Relaxed structures from a DFT study of these cases:
- the reaction OH(surface) + HBr(g) → Br(surface) + H2O(g) on amorphous Si2N2O with 1.7 NH2, 3.4 OH and 3.4 NH per nm², after replacing 0.8 OH per nm² by Br
- the reaction OH(surface) + 1/2 Br2(g) → Br(surface) + 1/2 O2(g) + 1/2 H2(g) on amorphous Si2N2O with 1.7 NH2, 3.4 OH and 3.4 NH per nm², after replacing 0.8 OH per nm² by Br
- the reaction OH(surface) + HBr(g) → Br(surface) + H2O(g) on amorphous Si2N2O with 1.7 NH2, 3.4 OH and 3.4 NH per nm², after replacing 1.7 OH per nm² by Br
- the reaction OH(surface) + 1/2 Br2(g) → Br(surface) + 1/2 O2(g) + 1/2 H2(g) on amorphous Si2N2O with 1.7 NH2, 3.4 OH and 3.4 NH per nm², after replacing 1.7 OH per nm² by Br
- the reaction OH(surface) + HBr(g) → Br(surface) + H2O(g) on amorphous Si2N2O with 1.7 NH2, 3.4 OH and 3.4 NH per nm², after replacing 2.5 OH per nm² by Br
- the reaction OH(surface) + 1/2 Br2(g) → Br(surface) + 1/2 O2(g) + 1/2 H2(g) on amorphous Si2N2O with 1.7 NH2, 3.4 OH and 3.4 NH per nm², after replacing 2.5 OH per nm² by Br
- the reaction OH(surface) + HBr(g) → Br(surface) + H2O(g) on amorphous Si2N2O with 1.7 NH2, 3.4 OH and 3.4 NH per nm², after replacing 3.4 OH per nm² by Br
- the reaction OH(surface) + 1/2 Br2(g) → Br(surface) + 1/2 O2(g) + 1/2 H2(g) on amorphous Si2N2O with 1.7 NH2, 3.4 OH and 3.4 NH per nm², after replacing 3.4 OH per nm² by Br

They can include metastable forms and reference structures, such as a clean host or a free molecule. Learned potentials proposed many of the starting structures, and made any amorphous part.

The surface at one coverage (BrH23N38O17Si35), relaxed in r2SCAN+rVV10 with the first 43 atoms held:
114
Lattice="10.922 0 0 0.0679 10.7905 0 0 0 31" pbc="T T F"
H 0.708 9.594 2
H 10.115 7.177 2.79
N 0.896 10.101 2.853
H 7.609 5.787 2.981
H 4.85 7.588 3.139
H 3.106 3.447 3.18
H 0.412 4.178 3.151
H 6.426 8.573 3.28
H 3.903 5.499 3.486
H 7.761 3.693 3.649
O 9.733 1.228 3.785
H 4.053 0.94 3.923
N 7.094 8.241 3.956
Si 10.594 10.637 3.956
N 2.712 3.195 4.079
Si 4.576 6.609 4.206
Si 7.427 6.565 4.23
Si 10.137 7.73 4.165
N 9.49 9.339 4.226
N 7.232 0.273 4.261
Si 1.631 9.395 4.302
H 3.095 9.39 4.338
N 7.762 3.069 4.436
Si 1.142 3.917 4.402
H 6.286 0.528 4.525
Si 8.35 1.501 4.583
N 0.922 7.84 4.628
Si 3.59 1.934 4.909
Si 7.85 9.495 4.861
N 6.018 6.035 5.082
N 8.939 6.819 5.06
N 0.775 10.541 5.269
N 3.588 7.161 5.469
O 0.424 2.97 5.571
N 1.164 5.246 5.554
Si 1.85 6.815 5.665
O 4.874 2.335 5.835
O 2.588 1.441 6.069
Si 8.107 3.356 6.133
N 8.503 1.684 6.304
N 9.365 4.446 6.44
Si 9.002 6.091 6.548
Si 0.161 4.258 6.594
Si 1.456 0.447 6.598
N 7.69 9.665 6.623
Si 6.157 5.45 6.73
N 6.667 3.811 6.979
Si 3.833 7.142 7.183
Si 7.799 0.543 7.281
Si 5.538 2.543 7.304
O 10.324 6.625 7.306
N 2.099 7.239 7.346
O 2.439 10.027 7.259
N 7.516 6.304 7.39
O 4.773 5.837 7.491
N 0.409 1.06 7.823
N 6.283 1.099 7.962
O 4.432 8.334 8.114
Si 1.81 8.766 8.051
N 0.145 9.104 8.145
O 4.444 3.191 8.306
N 0.472 4.058 8.297
Si 7.983 9.21 8.325
Si 10.42 7.63 8.592
N 8.83 10.719 8.575
Si 10.51 10.645 8.684
Si 0.681 2.416 8.873
Si 8 6.41 9.034
N 8.819 7.91 8.994
Si 5.907 0.181 9.428
N 6.634 9.33 9.407
N 2.234 2.146 9.564
Si 3.554 3.256 9.644
Si 4.015 8.963 9.615
Si 10.72 5.025 9.723
N 2.355 8.628 9.676
N 4.295 10.673 9.68
N 8.956 5.151 9.755
N 0.338 6.725 9.757
O 10.295 2.445 9.893
O 3.148 4.743 10.119
N 6.865 6.46 10.3
O 10.954 10.767 10.262
Si 3.19 1.007 10.497
H 10.141 1.7 10.482
O 6.572 1 10.682
O 6.646 3.719 10.749
Si 6.437 8.096 10.671
Si 1.413 7.658 10.751
N 4.289 2.336 10.924
N 4.779 8.22 10.948
Si 7.65 4.996 10.955
N 0.594 4.495 11.152
Si 5.965 2.356 11.348
H 4.266 7.453 11.378
H 0.315 3.604 11.535
Si 2.217 4.956 11.477
N 2.242 0.257 11.716
Si 0.736 10.357 11.656
N 2.314 6.632 11.777
O 0.693 8.73 11.765
H 3.322 3.345 12.467
Br 7.633 8.716 12.483
H 2.854 10.734 12.513
N 8.079 5.013 12.579
O 2.808 4.123 12.741
H 2.278 6.901 12.752
O 10.741 0.184 12.898
H 8.773 5.644 12.946
N 6.316 2.272 13.016
H 7.982 4.165 13.117
H 9.953 10.563 13.054
H 6.389 1.356 13.434
H 5.888 2.923 13.657

The surface at one coverage (Br2H22N38O16Si35), relaxed in r2SCAN+rVV10 with the first 43 atoms held:
113
Lattice="10.922 0 0 0.0679 10.7905 0 0 0 31" pbc="T T F"
H 0.708 9.594 2
H 10.115 7.177 2.79
N 0.896 10.101 2.853
H 7.609 5.787 2.981
H 4.85 7.588 3.139
H 3.106 3.447 3.18
H 0.412 4.178 3.151
H 6.426 8.573 3.28
H 3.903 5.499 3.486
H 7.761 3.693 3.649
O 9.733 1.228 3.785
H 4.053 0.94 3.923
N 7.094 8.241 3.956
Si 10.594 10.637 3.956
N 2.712 3.195 4.079
Si 4.576 6.609 4.206
Si 7.427 6.565 4.23
Si 10.137 7.73 4.165
N 9.49 9.339 4.226
N 7.232 0.273 4.261
Si 1.631 9.395 4.302
H 3.095 9.39 4.338
N 7.762 3.069 4.436
Si 1.142 3.917 4.402
H 6.286 0.528 4.525
Si 8.35 1.501 4.583
N 0.922 7.84 4.628
Si 3.59 1.934 4.909
Si 7.85 9.495 4.861
N 6.018 6.035 5.082
N 8.939 6.819 5.06
N 0.775 10.541 5.269
N 3.588 7.161 5.469
O 0.424 2.97 5.571
N 1.164 5.246 5.554
Si 1.85 6.815 5.665
O 4.874 2.335 5.835
O 2.588 1.441 6.069
Si 8.107 3.356 6.133
N 8.503 1.684 6.304
N 9.365 4.446 6.44
Si 9.002 6.091 6.548
Si 0.161 4.258 6.594
Si 1.456 0.446 6.598
N 7.693 9.665 6.623
Si 6.157 5.45 6.73
N 6.666 3.811 6.979
Si 3.832 7.141 7.182
Si 7.8 0.542 7.28
Si 5.538 2.543 7.304
O 10.325 6.627 7.306
N 2.097 7.238 7.346
O 2.437 10.026 7.261
N 7.515 6.304 7.387
O 4.772 5.836 7.49
N 0.411 1.06 7.825
N 6.283 1.097 7.958
O 4.427 8.335 8.111
Si 1.809 8.765 8.052
N 0.144 9.106 8.153
O 4.44 3.189 8.305
N 0.475 4.06 8.297
Si 7.98 9.208 8.326
Si 10.416 7.63 8.594
N 8.829 10.718 8.577
Si 10.507 10.648 8.682
Si 0.681 2.418 8.875
Si 7.995 6.409 9.033
N 8.816 7.908 8.994
Si 5.912 0.175 9.423
N 6.629 9.323 9.402
N 2.233 2.147 9.573
Si 3.555 3.26 9.646
Si 4.017 8.961 9.612
Si 10.715 5.024 9.723
N 2.353 8.629 9.679
N 4.298 10.672 9.671
N 8.955 5.152 9.752
N 0.336 6.727 9.762
O 10.284 2.451 9.881
O 3.145 4.744 10.122
N 6.856 6.451 10.292
O 10.963 10.776 10.266
Si 3.204 1.009 10.487
H 10.11 1.728 10.491
O 6.578 0.997 10.671
O 6.649 3.71 10.735
Si 6.437 8.09 10.679
Si 1.415 7.654 10.753
N 4.294 2.337 10.923
N 4.774 8.216 10.944
Si 7.647 4.99 10.951
N 0.59 4.492 11.149
Si 5.972 2.349 11.345
H 4.26 7.451 11.374
Si 2.211 4.952 11.48
H 0.296 3.616 11.554
Si 0.764 10.349 11.633
N 2.272 0.23 11.703
N 2.308 6.628 11.784
O 0.704 8.735 11.782
H 3.316 3.339 12.465
Br 7.631 8.704 12.465
H 2.899 10.655 12.468
N 8.084 4.993 12.569
O 2.8 4.114 12.742
H 2.277 6.897 12.759
N 6.319 2.249 13.009
H 8.747 5.639 12.963
H 7.934 4.163 13.123
Br 10.43 0.42 13.296
H 6.541 1.342 13.39
H 5.838 2.823 13.684

The surface at one coverage (Br3H21N38O15Si35), relaxed in r2SCAN+rVV10 with the first 43 atoms held:
112
Lattice="10.922 0 0 0.0679 10.7905 0 0 0 31" pbc="T T F"
H 0.708 9.594 2
H 10.115 7.177 2.79
N 0.896 10.101 2.853
H 7.609 5.787 2.981
H 4.85 7.588 3.139
H 3.106 3.447 3.18
H 0.412 4.178 3.151
H 6.426 8.573 3.28
H 3.903 5.499 3.486
H 7.761 3.693 3.649
O 9.733 1.228 3.785
H 4.053 0.94 3.923
N 7.094 8.241 3.956
Si 10.594 10.637 3.956
N 2.712 3.195 4.079
Si 4.576 6.609 4.206
Si 7.427 6.565 4.23
Si 10.137 7.73 4.165
N 9.49 9.339 4.226
N 7.232 0.273 4.261
Si 1.631 9.395 4.302
H 3.095 9.39 4.338
N 7.762 3.069 4.436
Si 1.142 3.917 4.402
H 6.286 0.528 4.525
Si 8.35 1.501 4.583
N 0.922 7.84 4.628
Si 3.59 1.934 4.909
Si 7.85 9.495 4.861
N 6.018 6.035 5.082
N 8.939 6.819 5.06
N 0.775 10.541 5.269
N 3.588 7.161 5.469
O 0.424 2.97 5.571
N 1.164 5.246 5.554
Si 1.85 6.815 5.665
O 4.874 2.335 5.835
O 2.588 1.441 6.069
Si 8.107 3.356 6.133
N 8.503 1.684 6.304
N 9.365 4.446 6.44
Si 9.002 6.091 6.548
Si 0.161 4.258 6.594
Si 1.457 0.447 6.597
N 7.69 9.666 6.623
Si 6.158 5.45 6.729
N 6.666 3.812 6.979
Si 3.833 7.14 7.18
Si 7.794 0.545 7.282
Si 5.529 2.551 7.31
O 10.328 6.624 7.304
N 2.097 7.237 7.347
O 2.439 10.025 7.254
N 7.516 6.305 7.386
O 4.773 5.838 7.49
N 0.414 1.061 7.826
N 6.279 1.103 7.965
Si 1.811 8.767 8.048
O 4.427 8.332 8.107
N 0.146 9.106 8.153
O 4.431 3.225 8.299
N 0.485 4.061 8.298
Si 7.981 9.205 8.324
Si 10.418 7.629 8.59
N 8.829 10.716 8.575
Si 10.507 10.649 8.681
Si 0.695 2.416 8.877
Si 7.998 6.405 9.032
N 8.819 7.905 8.992
Si 5.917 0.168 9.43
N 6.631 9.311 9.4
N 2.245 2.147 9.571
Si 4.022 8.952 9.611
Si 3.577 3.245 9.667
Si 10.716 5.021 9.711
N 8.962 5.147 9.745
N 2.354 8.633 9.675
N 4.303 10.655 9.668
N 0.34 6.723 9.757
O 10.295 2.457 9.881
O 3.18 4.716 10.229
N 6.859 6.435 10.288
O 10.967 10.78 10.263
Si 3.22 1 10.485
H 10.116 1.734 10.49
O 6.613 0.967 10.677
O 6.677 3.679 10.717
Si 1.407 7.669 10.742
Si 6.44 8.075 10.673
N 4.338 2.294 10.876
Si 7.655 4.969 10.943
N 4.777 8.199 10.937
N 0.583 4.487 11.151
Si 5.989 2.323 11.337
H 4.262 7.441 11.377
Si 2.176 4.977 11.506
H 0.261 3.628 11.572
Si 0.768 10.355 11.632
N 2.27 0.24 11.703
N 2.301 6.65 11.787
O 0.688 8.739 11.77
Br 7.635 8.679 12.464
H 2.776 0.036 12.557
N 8.119 4.952 12.55
H 2.248 6.931 12.757
N 6.308 2.249 13.012
H 8.682 5.658 12.991
H 7.822 4.2 13.154
Br 10.443 0.418 13.306
H 6.61 1.358 13.38
Br 2.783 3.961 13.385
H 5.669 2.701 13.65

The surface at one coverage (Br3H21N38O15Si35), relaxed in r2SCAN+rVV10 with the first 43 atoms held:
112
Lattice="10.922 0 0 0.0679 10.7905 0 0 0 31" pbc="T T F"
H 0.708 9.594 2
H 10.115 7.177 2.79
N 0.896 10.101 2.853
H 7.609 5.787 2.981
H 4.85 7.588 3.139
H 3.106 3.447 3.18
H 0.412 4.178 3.151
H 6.426 8.573 3.28
H 3.903 5.499 3.486
H 7.761 3.693 3.649
O 9.733 1.228 3.785
H 4.053 0.94 3.923
N 7.094 8.241 3.956
Si 10.594 10.637 3.956
N 2.712 3.195 4.079
Si 4.576 6.609 4.206
Si 7.427 6.565 4.23
Si 10.137 7.73 4.165
N 9.49 9.339 4.226
N 7.232 0.273 4.261
Si 1.631 9.395 4.302
H 3.095 9.39 4.338
N 7.762 3.069 4.436
Si 1.142 3.917 4.402
H 6.286 0.528 4.525
Si 8.35 1.501 4.583
N 0.922 7.84 4.628
Si 3.59 1.934 4.909
Si 7.85 9.495 4.861
N 6.018 6.035 5.082
N 8.939 6.819 5.06
N 0.775 10.541 5.269
N 3.588 7.161 5.469
O 0.424 2.97 5.571
N 1.164 5.246 5.554
Si 1.85 6.815 5.665
O 4.874 2.335 5.835
O 2.588 1.441 6.069
Si 8.107 3.356 6.133
N 8.503 1.684 6.304
N 9.365 4.446 6.44
Si 9.002 6.091 6.548
Si 0.161 4.258 6.594
Si 1.457 0.446 6.597
N 7.689 9.666 6.622
Si 6.158 5.45 6.729
N 6.666 3.812 6.979
Si 3.833 7.139 7.18
Si 7.794 0.545 7.282
Si 5.529 2.551 7.31
O 10.328 6.623 7.305
N 2.097 7.237 7.347
O 2.439 10.024 7.254
N 7.516 6.304 7.386
O 4.774 5.837 7.491
N 0.415 1.06 7.827
N 6.279 1.103 7.965
Si 1.811 8.766 8.048
O 4.427 8.331 8.108
N 0.146 9.105 8.153
O 4.432 3.226 8.3
N 0.484 4.061 8.298
Si 7.98 9.205 8.324
Si 10.418 7.628 8.59
N 8.829 10.716 8.575
Si 10.507 10.648 8.681
Si 0.696 2.416 8.877
Si 7.998 6.404 9.032
N 8.819 7.905 8.992
Si 5.916 0.168 9.429
N 6.63 9.311 9.399
N 2.247 2.148 9.57
Si 4.021 8.951 9.612
Si 3.579 3.245 9.669
Si 10.715 5.022 9.712
N 8.961 5.147 9.747
N 2.354 8.632 9.675
N 4.302 10.655 9.667
N 0.34 6.723 9.758
O 10.299 2.455 9.885
O 3.182 4.716 10.232
N 6.859 6.438 10.288
O 10.963 10.778 10.265
Si 3.22 1 10.485
H 10.116 1.724 10.483
O 6.613 0.966 10.676
O 6.674 3.682 10.719
Si 1.407 7.669 10.742
Si 6.44 8.077 10.674
N 4.34 2.292 10.877
Si 7.65 4.974 10.946
N 4.778 8.198 10.938
N 0.582 4.486 11.152
Si 5.992 2.322 11.338
H 4.265 7.44 11.379
Si 2.176 4.977 11.507
H 0.273 3.614 11.554
Si 0.767 10.356 11.633
N 2.268 0.24 11.702
N 2.298 6.65 11.788
O 0.687 8.739 11.771
Br 7.636 8.685 12.463
H 2.774 0.039 12.557
N 8.091 4.974 12.561
H 2.247 6.932 12.758
N 6.324 2.242 13.009
H 8.693 5.657 12.986
H 7.872 4.179 13.142
Br 10.445 0.419 13.31
H 6.588 1.34 13.379
Br 2.781 3.959 13.386
H 5.726 2.735 13.655

The surface at one coverage (Br4H20N38O14Si35), relaxed in r2SCAN+rVV10 with the first 43 atoms held:
111
Lattice="10.922 0 0 0.0679 10.7905 0 0 0 31" pbc="T T F"
H 0.708 9.594 2
H 10.115 7.177 2.79
N 0.896 10.101 2.853
H 7.609 5.787 2.981
H 4.85 7.588 3.139
H 3.106 3.447 3.18
H 0.412 4.178 3.151
H 6.426 8.573 3.28
H 3.903 5.499 3.486
H 7.761 3.693 3.649
O 9.733 1.228 3.785
H 4.053 0.94 3.923
N 7.094 8.241 3.956
Si 10.594 10.637 3.956
N 2.712 3.195 4.079
Si 4.576 6.609 4.206
Si 7.427 6.565 4.23
Si 10.137 7.73 4.165
N 9.49 9.339 4.226
N 7.232 0.273 4.261
Si 1.631 9.395 4.302
H 3.095 9.39 4.338
N 7.762 3.069 4.436
Si 1.142 3.917 4.402
H 6.286 0.528 4.525
Si 8.35 1.501 4.583
N 0.922 7.84 4.628
Si 3.59 1.934 4.909
Si 7.85 9.495 4.861
N 6.018 6.035 5.082
N 8.939 6.819 5.06
N 0.775 10.541 5.269
N 3.588 7.161 5.469
O 0.424 2.97 5.571
N 1.164 5.246 5.554
Si 1.85 6.815 5.665
O 4.874 2.335 5.835
O 2.588 1.441 6.069
Si 8.107 3.356 6.133
N 8.503 1.684 6.304
N 9.365 4.446 6.44
Si 9.002 6.091 6.548
Si 0.161 4.258 6.594
Si 1.453 0.447 6.605
N 7.65 9.655 6.611
Si 6.165 5.469 6.733
N 6.687 3.829 6.955
Si 3.831 7.179 7.185
Si 7.759 0.538 7.255
Si 5.563 2.568 7.288
O 10.336 6.601 7.303
N 2.099 7.257 7.35
O 2.447 10.044 7.276
N 7.526 6.309 7.399
O 4.803 5.907 7.505
N 0.418 1.053 7.864
N 6.255 1.105 7.963
O 4.365 8.384 8.138
Si 1.796 8.788 8.058
N 0.127 9.112 8.056
O 4.569 3.383 8.26
N 0.431 4.026 8.322
Si 7.962 9.207 8.32
N 8.792 10.728 8.534
Si 10.423 7.649 8.553
Si 10.461 10.624 8.671
Si 0.839 2.414 8.857
Si 8.013 6.414 9.044
N 8.829 7.917 8.979
N 2.454 2.203 9.315
N 6.628 9.317 9.412
Si 5.927 0.179 9.457
Si 3.697 3.33 9.592
Si 10.736 5.061 9.709
N 0.364 6.745 9.714
N 2.288 8.693 9.726
Si 3.974 8.977 9.657
N 8.986 5.155 9.765
N 4.313 10.666 9.764
O 10.902 2.154 10.245
O 3.199 4.763 10.155
N 6.893 6.462 10.316
O 10.764 10.472 10.277
Si 3.253 1.117 10.422
O 6.649 0.993 10.675
Si 6.417 8.089 10.688
N 4.407 2.376 10.821
O 6.752 3.705 10.763
Si 1.403 7.645 10.758
N 4.751 8.17 10.925
Si 7.695 5.013 10.988
N 0.614 4.552 11.146
Si 0.332 0.877 11.202
Si 6.036 2.35 11.346
H 4.239 7.403 11.355
N 2.014 0.681 11.524
Si 2.232 4.988 11.462
H 0.231 3.77 11.655
N 2.42 6.654 11.73
H 2.223 0.042 12.282
Br 0.272 8.563 12.488
Br 7.492 8.733 12.535
N 8.163 5.037 12.593
H 2.345 6.911 12.706
N 6.302 2.243 13.024
H 8.688 5.779 13.024
Br 10.141 1.231 13.068
H 7.913 4.278 13.207
Br 2.846 3.971 13.331
H 6.61 1.351 13.384
H 5.654 2.685 13.657
